Al on Hf's site in a stack of monoclinic HfO2(001) between TaN(001) electrodes, 3.2 Å from the electrode's outer plane at interface 1, in the monoclinic HfO2, at a site bonded to 1 N + 6 O, 7.5×10¹³ per cm²
functional: LAK
remark: one site in one model; the defect moves or rebonds away from this site; includes another atom's leaving its site; not checked against measurements
formation energy at the electrode's Fermi level, against fcc Al and hcp Hf: 2.08 eV

Σ7 (321)[-111] symmetric tilt grain boundary in bcc W, uniaxial strain along the GB normal at 0 K with no lateral strain, 60-site bicrystal supercell, shortest dimension 5.5 Å, 13 Å between GBs, E_cut = 450 eV, zero strain at the clean bicrystal length, positive in tension
functional: GGA-PBEsol
remark: not fully relaxed
normal stress σ at a strain of 12%: 16.7 GPa

N2H4* + Br* → NH2NH* + HBr* on Mo(110) (3.6 Br/nm² precoverage), in-plane cell area 1.12 nm²
functional: RPBE//rev-vdW-DF2
activation energy relative to the separately adsorbed reactants: 2.00 eV
ETS − E(separately adsorbed products): 0.64 eV

CuAu-ordered GaAlAs2, P substitutional on Al, alloy with ordered site occupancies
functional: r²SCAN
shortest P–As bond length, q = 0: 2.35 Å
displacement of P from the lattice site in charge state 0: 1.35 Å
shortest P–As bond length, q = -1: 2.31 Å
displacement of P from the lattice site in charge state -1: 1.38 Å

gas-phase ion-pair formation e⁻ + SiH(NHtBu) → SiH⁻ + NHtBu⁺ (rearranged) + e⁻
functional: CCSD(T)//ωB97X-D3(BJ)
remark: not checked against measurements
reaction threshold energy from thermochemistry at 0 K: 8.14 eV

clean Ru(0001) surface after uptake of 7.9 S atoms/nm², surface area of 0.76 nm² per cell
functional: r2SCAN+rVV10
remark: from a provisional projection
mean S-Ru ICOHP (added S bonded to 3 Ru, in an hcp hollow): -3.28 eV
mean S-Ru bond order ICOBI (added S bonded to 3 Ru, in an hcp hollow): 0.55

C11b MoSi2(110) / C11b WSi2(110) junction, layers bottom-up, max. strain 0.2%, close-packed directions parallel
functional: GGA-PBEsol
remark: the same calculation in r2SCAN missed its lab check; an idealized interface
interfacial work of adhesion between the MoSi2 underlayer and the WSi2 overlayer: 4.97 J m⁻²

oxidation of the Si-Si linkage in SiH(SiH3)2-SiH3 (a molecular model of silicon) in aqueous media with H2O2 as the oxidant, 3 extra explicit H2O, [etchant] = 1 M, multistep oxidation pathway
functional: r2SCAN-D4/SMD//B3LYP-D4
remark: this method missed its lab check; the change with temperature is unreliable
log10 of the Eyring rate constant per bond (s⁻¹) at 80 °C and 1 M etchant: -1.5

silicon atom replacing rhodium at the Σ3 [1-10](112) symmetric tilt grain boundary in RhAl of CsCl type, one impurity atom per 0.87 nm²
functional: r²SCAN
remark: not checked against measurements
solute-induced change in the work of separation per solute atom in the Rice-Wang model, lowest-energy site on either fracture surface (negative = embrittling): -2.39 eV
ΔW_sep (solute at its lowest-energy fracture-surface site): -0.44 J m⁻²
ΔE_seg,surf vs substitutional site in bulk RhAl, most stable site on either fracture surface, negative if bound: -3.71 eV

bond scission in a free HfCl(NH2)2 molecule to form HfCl(NH2) and NH2
functional: B2GP-PLYP-D3(BJ)//ωB97X-D3(BJ)
remark: not checked against measurements; the spin-orbit correction may lower a closed shell slightly too much
bond dissociation energy at 0 K: 4.43 eV

Cu3Al (space group Pmmn, no. 59), Cu content 0.2 at.% above stoichiometry, b axis longer than a
functional: RPBE + transition-state theory with r2SCAN vibrations
remark: the same calculation in r2SCAN missed its lab check on diffusion in compounds; leaves out a mechanism that could be faster; a lower path may exist
Arrhenius activation energy of the a-axis net-transport diffusion coefficient (not the tracer one) of Al at 300 °C: 2.12 eV
log10 of the mass-transport (non-tracer) diffusion coefficient of Al along the a axis in cm²/s at 100 °C: -27.6
log10 of the mass-transport (non-tracer) diffusion coefficient of Al along the a axis in cm²/s at 300 °C: -18.4
log10 of the mass-transport (non-tracer) diffusion coefficient of Al along the a axis in cm²/s at 400 °C: -15.7

B-doped Ge (Fd-3m, 8.1×10²⁰ cm⁻³, 1.85 at.% substitutional B), periodic dopants in the neutral charge state, undoped r2SCAN lattice vectors, spin-orbit effects omitted, bottom of the conduction band taken at L
functional: TASK on r2SCAN geometries
remark: the same calculation in HSE06 missed its lab check
optical band gap widening: 0.684 eV
m*h,opt: 0.276 m₀
plasma energy Ep without background dielectric screening: 2.01 eV

Pca2₁ Hf0.5Zr0.5O2 with 25% Ce on the cation sites, fully relaxed, one Hf12Zr12Ce8O64 special quasirandom structure (SQS), single-domain, x_1 along the long axis and x_3 along P, with P referenced to fluorite
functional: HSE
remark: not checked against measurements; the polar phase is strongly distorted; functionals disagree widely
piezoelectric stress coefficient e33: -0.96 C m⁻²

HfZrO4 (space group Pc, no. 7), La substitutional on Zr, polar orthorhombic phase, Hf and Zr in alternate (001) planes, charge +1, spin 1, about C1 symmetry, nucleus: Hf with 7 O at 2.02 to 2.31 Å, 5.14 Å from the atom with the most spin
functional: HSE
remark: a lower, rearranged state exists; the defect's images may have set the spin's place
N↑ − N↓ in the atom's Voronoi cell: -0.012 electrons
PAW-sphere s spin population of the atom: -0.001 electrons
p contribution to the site's PAW-sphere spin magnetisation: -0.001 electrons
d-projected spin magnetization within the atom's PAW sphere: -0.012 electrons

the gas-phase reaction AsH2(hmds) → AsH2 + hmds, hmds: bis(trimethylsilyl)amido
functional: a collision-limit estimate on ωB97M(2)//PBE0-D3(BJ)
remark: not checked against measurements
log₁₀ of the upper-bound high-pressure-limit rate coefficient in s⁻¹ at 200 °C: -12.9
log₁₀ of the upper-bound high-pressure-limit rate coefficient in s⁻¹ at 300 °C: -7.3
log₁₀ of the upper-bound high-pressure-limit rate coefficient in s⁻¹ at 400 °C: -3.3

Σ3(55-7)/(-1-13)[1-10] asymmetric tilt GB in diamond cubic C
functional: r²SCAN
remark: from thin grains and few k-points, so it can be tenths of an eV off; a lower structure may exist; may depend on the cell's size
energy of the highest occupied state relative to the bulk valence-band top: -0.30 eV
lowest unoccupied level relative to the bulk conduction band minimum: -0.19 eV

SiH2I2 on the bare copper (111) surface, not dissociated, surface concentration 1.14E14 cm-2
functional: r2SCAN+rVV10
remark: this method missed its lab check; partly dissociated, with a bond stretched by over 18%; at best metastable, as a reacted form is lower in r2SCAN+rVV10
adsorption energy, negative when adsorption is favourable: -2.56 eV

wurtzite Al0.75Sc0.25N with In on 4.17% of the cation sites, stress-free, one quasi-random Al34Sc12In2N48 cell
functional: r²SCAN
remark: the same calculation in r2SCAN+rVV10 missed its lab check
k_t²: 13.3 %

SiOCH model surface of methylated a-SiO2 (2.8 Si-CH3/nm², 1.4 OH/nm²), reaction [C8H17O3P]H* + Ru(EtCp)2 → [C8H17O3P]Ru(EtCp)* + EtCpH (Ru(EtCp)2 = bis(ethylcyclopentadienyl)ruthenium) at a full inhibitor layer of octylphosphonic acid (bound by OctPO3H2 + OH* → PC8H18O3* + H2O; 0.7 per nm²), A = 1.45 nm², P = 10 Pa
functional: transition-state theory on ωB97M-V//r2SCAN+rVV10
remark: not checked against measurements; an unconfirmed saddle; one patch of a glass that a learned potential made; the product can fall back, so it assumes a further step that takes 1 s; the separated products may be too high; the slab may have a lower form; with estimated vibrations
log10(net TOF / s⁻¹) at 150 °C, without competing reactions: -19.5
log10(net TOF / s⁻¹) at 250 °C, without competing reactions: -15.6
log10(net TOF / s⁻¹) at 350 °C, without competing reactions: -13.2

aqueous cleavage of the As-O bond of As(OH)2-OAs(OH)2 (a cluster model of the native oxide of a III-V compound of As) by HF2⁻, reactants plus 3 explicit H2O, etchant conc. 1 M, direct non-adduct route
functional: r2SCAN-D4/SMD//B3LYP-D4
remark: this method missed its lab check
Gibbs free energy of association of the separated reactants into the reactant complex at 25 °C: -8.8 kJ/mol
ΔGTS vs. isolated reactants (As–F formation + As–O scission + H transfer, T = 25 °C): 45.3 kJ/mol
relative Gibbs energy of the post-reaction complex (25 °C, separated reactants as zero): -3.8 kJ/mol

gaseous ScI, name: scandium monoiodide
functional: r2SCAN-D4//ωB97X-D3(BJ)
remark: not checked against measurements; a ground state's spin is unsure; an electronic state is unsure
IE_ad: 6.45 eV

silicon-rich hydrogenated amorphous silicon nitride (SiN:H) with 13% H (modelled as Si52N56H16), reaction Si-N + NH3 → Si-NH2 + H-N of one molecule with one Si-N bond, at one 1.78 Å bond picked for a low transition state, with the attacked Si bonded to 3 N and 1 Si, and the leaving N to 3 Si at angles of 103° and 113° to the bond
functional: rev-vdW-DF2 on r2SCAN+rVV10 geometries
remark: not checked against measurements; the glass is a bond-switching model
pre-reactive complex energy relative to the separated reactants (free molecule and empty glass): -0.87 eV

reaction C4H2(g) + e⁻ → CHCC⁻(g) + CH(g), parent molecule: butadiyne
functional: CCSD(T)//ωB97X-D3(BJ)
remark: not checked against measurements; a ground state's spin is unsure
reaction threshold energy from thermochemistry at 0 K: 6.88 eV

the gas-phase reaction YCl3(NCMe) → YCl3 + MeCN, NCMe: acetonitrile
functional: a collision-limit estimate on PBE0-D3(BJ)
remark: not checked against measurements
log₁₀ of the upper-bound high-pressure-limit rate coefficient in s⁻¹ at 200 °C: 2.5
log₁₀ of the upper-bound high-pressure-limit rate coefficient in s⁻¹ at 300 °C: 5.0
log₁₀ of the upper-bound high-pressure-limit rate coefficient in s⁻¹ at 400 °C: 6.7